Calculations on the reaction O-H* + O-Y(MeCp)2* → (O)2Y(MeCp)* + MeCpH (later ligand exchange; following O-H* + Y(MeCp)3 → O-Y(MeCp)2* + MeCpH; the grafted Y is bonded to one O and one OH of the surface) on OH-covered a-SiO2 with 4.1 OH sites per nm² (slab area 1.45 nm² per cell) with HSE06-D3(BJ)//r2SCAN+rVV10 (remark: one patch of a glass that a learned potential made) yield a theoretical gap of the thin slab with its surface states (before the step) of 4.50 eV, a highest occupied level of the slab (before the step, relative to vacuum) of -6.16 eV, a lowest unoccupied level of the slab (before the step, relative to vacuum) of -1.66 eV, a theoretical gap of the thin slab with its surface states (at the transition state) of 4.42 eV, a theoretical gap of the thin slab with its surface states (after the step, with any gaseous product gone) of 4.39 eV and a highest occupied level of the slab (after the step, with any gaseous product gone, relative to vacuum) of -6.66 eV.
With HSE06-D3(BJ)//r2SCAN+rVV10, we obtain for the etch step (*Si)3SiCl + HF(g) → (*Si)2SiClF + *SiH (HF breaking the Si-Si back bond) on (111)-oriented silicon in which every top surface atom carries one H atom (supercell cross-section 1.15 nm²) (remark: its k-points omit Γ, so the gap may be too wide; other bonds change too) a theoretical gap of the thin slab with its surface states (with the products adsorbed) of 1.92 eV.